First-principles data

Calculations on an In atom (bonded to 6 O; 3.86 Å from the defect) at an O vacancy holding one H (charge -1; as H on metal; the missing O was bonded to 4 Zn; nearest metals Zn at 1.8 Å, Zn at 1.9 Å, Zn at 2.1 Å, Zn at 2.1 Å and Ga at 3.5 Å) in amorphous indium gallium zinc oxide with an atomic ratio of In:Ga:Zn = 5:1:6 with r2SCAN meta-GGA (remark: not checked against measurements; a learned potential made the glass; it may ionize in a larger cell; metals trap two of the electrons, and in HSE06 such forms are almost never as stable as charge +1; without the cell's charged background, about 0.2 eV higher per unit of positive charge; with the core hole its sign may differ) yield an initial-state indium 1s core-electron binding energy minus its mean value in the film without defects of -0.16 eV and an In 1s binding energy shift in the initial-state approximation, relative to the same atom without the defect of 0.42 eV.

Calculations on CrO2Cl2 + AlI3 → CrO2ClI + AlClI2 (gas-phase ligand exchange) with ωB97X-D3(BJ) yield a first reactant's reacting Cr–Cl bond length of 2.11 Å, a Mayer bond index for the Cr-Cl bond that reacts in the first reactant of 1.05, a net charge on the Cr atom in reactant 1 by Hirshfeld partitioning of 0.70 e, a separation between the Al and I atoms of the second reactant's reacting bond of 2.43 Å, a Mayer's bond order for the reacting aluminum-iodine bond in the second-listed reactant of 1.29 and a Hirshfeld atomic charge q(Al) in the second reactant of 0.35 e.

Calculations on an O atom (of a hydroxyl; neighbours Ga at 2.10 Å (which has 6 O), In at 2.29 Å (6 O), Zn at 2.32 Å (5 O); H at 0.989 Å; 0.99 Å from the defect) at interstitial H (charge +1; as a hydroxyl; nearest metals Ga at 2.5 Å, Zn at 2.6 Å, Zn at 2.8 Å, In at 2.9 Å and In at 2.9 Å) in amorphous indium gallium zinc oxide with an atomic ratio of In:Ga:Zn = 2:3:1 (broadened by 1 eV, energy scale aligned to the experimental peak of ZnO) with r2SCAN with a full core hole (remark: not checked against measurements; a learned potential made the glass) yield an O K-edge XANES peak height (absolute cross section, peak 1 of 2) of 1.07 Mb and a maximum cross-section σ_max of O K-edge absorption peak 2 of 2 of 1.38 Mb.

Calculations on an ordered monolayer of the carboxylic acid C13H10O2 (R-COOH → RCOO* + H*, R = biphenyl-4-yl, H* on a surface anion) on pristine (110) surface of rutile SnO2 (1-molecule cell, 2.33 molecules/nm²) with r2SCAN+rVV10 on rev-vdW-DF2 geometries (remark: this kind of calculation missed its lab check; sensitive to the slab's thickness; such changes were mostly too negative) yield a work function change upon coating (vacuum level shift, no band bending) of -2.04 eV.